| Crystal | Space group | Case | Method | Remark | Result |
|---|---|---|---|---|---|
| In2O3 | C2/m | -1.5% uniaxial strain along [100] | PET-OMAD-S (machine-learned potential) | - | strain energy 0.875 meV per atom; applied uniaxial stress (σ > 0 for tension) -1.510 GPa |
| C3Mg2 | C2/m, No. 12 | +3% biaxial strain in the (100) plane, other dimensions held | DFT (PBEsol) | - | strain energy 13.35 meV per atom; mean in-plane stress (negative in compression) 6.149 GPa |
| gamma-InSe | R3m, No. 160 | +3% uniaxial strain along [1-100], other dimensions held | r2SCAN+D3(BJ) | - | strain energy 5.548 meV per atom; applied uniaxial stress (σ > 0 for tension) 2.011 GPa |
| BaSrAsI | R3m | +1.6% biaxial strain in the (11-20) plane, other dimensions held | vdW-DF2 | - | strain energy 3.538 meV per atom; mean in-plane stress (negative in compression) 0.857 GPa |
| AlAsGa6Sb6 | Imm2, No. 44 | -0.5% uniaxial strain along [100] | PET-OMAD-S (machine-learned potential) | - | strain energy 0.147 meV per atom; applied uniaxial stress (σ > 0 for tension) -0.358 GPa |
| AsCa2MgP | Cmc21, No. 36 | +2.4% biaxial strain in the (010) plane, other dimensions held | r2SCAN meta-GGA | - | strain energy 10.42 meV per atom; mean in-plane stress (negative in compression) 2.693 GPa |
| InN2Sc | P3m1, No. 156 | -1.5% uniaxial strain along [1-100] | DFT (PBEsol) | - | strain energy 1.451 meV per atom; applied uniaxial stress (σ > 0 for tension) -2.004 GPa |
| NiCu4 | I4/m | +2.4% biaxial strain in the (001) plane | EAM (force field) | - | strain energy 4.963 meV per atom; mean in-plane stress (negative in compression) 2.575 GPa |
| rhombohedral AlLaO3 | - | +2.4% uniaxial strain along [1-100], other dimensions held | DFT (PBEsol) | - | strain energy 6.632 meV per atom; applied uniaxial stress (σ > 0 for tension) 8.123 GPa |
| moganite (O2Si) | - | +3% biaxial strain in the (100) plane, other dimensions held | r2SCAN+rVV10 | - | strain energy 4.578 meV per atom; mean in-plane stress (negative in compression) 1.840 GPa |
| S3Zr | P21/m, No. 11 | +1% uniaxial strain along [100] | PET-OMat-S+D3(BJ) (machine-learned potential) | - | strain energy 0.678 meV per atom; applied uniaxial stress (σ > 0 for tension) 1.058 GPa |
| BMg3N3 | P4/mmm, No. 123 | +2% uniaxial strain along [001], other dimensions held | PET-OMAD-S (machine-learned potential) | - | strain energy 3.452 meV per atom; applied uniaxial stress (σ > 0 for tension) 5.088 GPa |
| rhombohedral BiAlO3 | R3c | +6.75% shear strain between [1-100] and [11-20] | DFT (PBEsol) | - | strain energy 14.58 meV per atom; stress in shear 6.285 GPa |
| BeCdSe2 | P-4m2, No. 115 | +0.5% biaxial strain in the (001) plane | r2SCAN+D3(BJ) | - | strain energy 0.252 meV per atom; mean in-plane stress (negative in compression) 0.399 GPa |
| BClSe | Amm2, No. 38 | +2% uniaxial strain along [010] | DFT-LDA | - | strain energy 0.350 meV per atom; applied uniaxial stress (σ > 0 for tension) 0.295 GPa |
| Br2Cl4Cs2Se | I4/mmm, No. 139 | -3% biaxial strain in the (001) plane | r2SCAN meta-GGA | - | strain energy 4.131 meV per atom; mean in-plane stress (negative in compression) -0.725 GPa |
| SiC | Imm2 | -1.6% biaxial strain in the (100) plane | Tersoff (force field) | doubtful: it relaxed to a cell whose proportions differ from the given one's by over 8% | strain energy 12.75 meV per atom; mean in-plane stress (negative in compression) -12.30 GPa |
| TeZr | P4/nmm, No. 129 | +1.2% biaxial strain in the (001) plane | rVV10 | - | strain energy 4.308 meV per atom; mean in-plane stress (negative in compression) 2.132 GPa |
| RbAg2RhF6 | R-3 | +1.6% biaxial strain in the (11-20) plane | r2SCAN meta-GGA | - | strain energy 1.063 meV per atom; mean in-plane stress (negative in compression) 0.640 GPa |
| CsMgAgS2 | Cmme | +1.5% biaxial strain in the (010) plane | DFT (PBEsol) | - | strain energy 1.753 meV per atom; mean in-plane stress (negative in compression) 0.691 GPa |
| zinc-blende GaN | F-43m, No. 216 | +3% biaxial strain in the (110) plane, other dimensions held | Stillinger-Weber (force field) | - | strain energy 30.41 meV per atom; mean in-plane stress (negative in compression) 13.47 GPa |
| HgTe2Zn | P-4m2, No. 115 | +3% biaxial strain in the (001) plane, other dimensions held | Stillinger-Weber (force field) | - | strain energy 17.93 meV per atom; mean in-plane stress (negative in compression) 2.947 GPa |
| CdPbSn2Te4 | P2/m, No. 10 | -2.4% uniaxial strain along [001] | r2SCAN meta-GGA | - | strain energy 2.795 meV per atom; applied uniaxial stress (σ > 0 for tension) -1.147 GPa |
| Pt3TeS2Se3 | Cm | -3% uniaxial strain along [010] | r2SCAN+D3(BJ) | - | strain energy 7.349 meV per atom; applied uniaxial stress (σ > 0 for tension) -3.664 GPa |